{"formula": "ordered Hf₀.₂₅Ti₀.₇₅O₂", "sg": "P-4m2, No. 115", "case": "point defect Hf_Ti⁰ (site 1 of 2), supercell size: 48 atoms, reference: pure elements", "xc": "DFT (PBE)", "remark": "doubtful", "defect formation enthalpy ΔH_f [eV]": -1.4}
{"formula": "Zn₆S₄SeTe", "sg": "P3m1, No. 156", "case": "point defect Te_Zn⁰ (site 4 of 6), supercell size: 36 atoms, reference: pure elements", "xc": "DFT (PBE)", "remark": "doubtful: it includes the strain energy of another functional's geometry", "defect formation enthalpy ΔH_f [eV]": 4.1}
{"formula": "O3-NaScO₂", "sg": "R-3m, No. 166", "case": "point defect Va_O⁰, supercell size: 28 atoms, reference: pure elements", "xc": "LAK", "remark": "doubtful: it includes the strain energy of another functional's geometry", "defect formation enthalpy ΔH_f [eV]": 7.3}
{"formula": "YPtCd", "sg": "I4mm, No. 107", "case": "point defect Pt_Cd⁰, supercell size: 27 atoms, reference: pure elements", "xc": "PET-OMat-S (machine-learned potential)", "defect formation enthalpy ΔH_f [eV]": -1.1}
{"formula": "hexagonal La₂O₂S", "sg": "P-3m1, No. 164", "case": "point defect Va_La⁰, supercell size: 30 atoms, reference: pure elements", "xc": "MACE-MPA-0 (machine-learned potential)", "defect formation enthalpy ΔH_f [eV]": 9.0}
{"formula": "KNaMg2As2", "sg": "P4mm", "case": "neutral K vacancy, 24-atom cell, from the pure elements", "xc": "PET-OMat-S (machine-learned potential)", "defect formation enthalpy ΔH_f [eV]": 1.5}
{"formula": "Nb₂W₃Mo₂", "sg": "R3m, No. 160", "case": "point defect W_Mo⁰ (next to 4 Nb and 4 W), supercell size: 28 atoms, reference: pure elements", "xc": "MACE-MPA-0 (machine-learned potential)", "defect formation enthalpy ΔH_f [eV]": 0.1}
{"formula": "TaMoSe₂Te₂", "sg": "P3m1, No. 156", "case": "point defect Te_Se⁰ (next to 3 Mo), supercell size: 24 atoms, reference: pure elements", "xc": "DFT-LDA", "remark": "doubtful: it includes the strain energy of another functional's geometry", "defect formation enthalpy ΔH_f [eV]": 0.3}
{"formula": "WMo₂Si₆", "sg": "C222, No. 21", "case": "point defect Si_W⁰, supercell size: 36 atoms, reference: pure elements", "xc": "DFT (PBEsol)", "defect formation enthalpy ΔH_f [eV]": 4.3}
{"formula": "sulvanite-type Cu₃VSe₄", "case": "point defect Va_V⁰, supercell size: 32 atoms, reference: pure elements", "xc": "DFT (PBEsol)", "defect formation enthalpy ΔH_f [eV]": 4.8}
{"formula": "Mo2SeTe3", "sg": "P3m1", "case": "neutral Se-on-Mo antisite (next to 3 Se and 3 Te), 24-atom cell, from the pure elements", "xc": "SevenNet-0 (machine-learned potential)", "remark": "doubtful: it includes the strain energy of another functional's geometry", "defect formation enthalpy ΔH_f [eV]": 3.1}
{"formula": "HfGeO₄", "sg": "Cmmm, No. 65", "case": "point defect Oᵢ⁰, supercell size: 24 atoms, reference: pure elements", "xc": "MS2", "remark": "doubtful: it includes the strain energy of another functional's geometry", "defect formation enthalpy ΔH_f [eV]": 0.8}
{"formula": "W2MoSi6", "sg": "C222", "case": "neutral Mo-on-Si antisite (next to 3 Mo, 5 Si and 2 W), 36-atom cell, from the pure elements", "xc": "DFT (PBEsol)", "defect formation enthalpy ΔH_f [eV]": 2.9}
{"formula": "InGaAl2Sb4", "sg": "I-42m", "case": "neutral Ga-on-Al antisite, 32-atom cell, from the pure elements", "xc": "r2SCAN meta-GGA", "defect formation enthalpy ΔH_f [eV]": 0.1}
{"formula": "Sc₄Ir₇Si₆", "sg": "Im-3m, No. 229", "case": "point defect Heᵢ⁰, supercell size: 34 atoms, reference: pure elements", "xc": "r2SCAN+SOC", "remark": "doubtful: it includes the strain energy of another functional's geometry", "defect formation enthalpy ΔH_f [eV]": 2.7}
{"formula": "ordered Mg₀.₅Zn₀.₅O", "sg": "P3m1, No. 156", "case": "point defect Va_O⁰ (next to 3 Mg and 1 Zn), supercell size: 36 atoms, reference: pure elements", "xc": "PBE+D3", "remark": "doubtful: it includes the strain energy of another functional's geometry", "defect formation enthalpy ΔH_f [eV]": 5.5}
{"formula": "Mg₂PtAg", "sg": "P4/mmm, No. 123", "case": "point defect Va_Pt⁰, supercell size: 32 atoms, reference: pure elements", "xc": "MACE-MPA-0 (machine-learned potential)", "defect formation enthalpy ΔH_f [eV]": 1.8}
{"formula": "NbW₂MoS₈", "sg": "P3m1, No. 156", "case": "point defect Va_S⁰ (site 8 of 8), supercell size: 36 atoms, reference: pure elements", "xc": "PBE+rVV10L", "remark": "doubtful: it includes the strain energy of another functional's geometry", "defect formation enthalpy ΔH_f [eV]": 3.0}
{"formula": "GeBi₄Te₇", "sg": "P-3m1, No. 164", "case": "point defect Ge_Bi⁰ (site 1 of 2), supercell size: 36 atoms, reference: pure elements", "xc": "rVV10", "defect formation enthalpy ΔH_f [eV]": 0.7}
{"formula": "Ga₅AlSb₆", "sg": "P2, No. 3", "case": "point defect Va_Ga⁰ (site 3 of 3), supercell size: 24 atoms, reference: pure elements", "xc": "LAK", "remark": "doubtful: it includes the strain energy of another functional's geometry", "defect formation enthalpy ΔH_f [eV]": 2.3}
{"formula": "ordered Sn₀.₅Ge₀.₅SSe", "sg": "C2/m, No. 12", "case": "point defect Va_Sn⁰, supercell size: 36 atoms, reference: pure elements", "xc": "rev-vdW-DF2", "remark": "doubtful: the cell, or its vacuum, may be too small for this result", "defect formation enthalpy ΔH_f [eV]": 2.9}
{"formula": "Na₂NiO₂", "sg": "P-3m1, No. 164", "case": "point defect Na_Ni⁰, supercell size: 35 atoms, reference: pure elements", "xc": "DFT (PBEsol)", "defect formation enthalpy ΔH_f [eV]": -0.9}
{"formula": "ZrNbCN", "sg": "P4/mmm, No. 123", "case": "point defect Va_Nb⁰, supercell size: 32 atoms, reference: pure elements", "xc": "SevenNet-0 (machine-learned potential)", "defect formation enthalpy ΔH_f [eV]": 2.5}
{"formula": "chalcopyrite AgInSe₂", "case": "point defect Va_In⁰, supercell size: 32 atoms, reference: pure elements", "xc": "SevenNet-l3i5 (machine-learned potential)", "defect formation enthalpy ΔH_f [eV]": 3.3}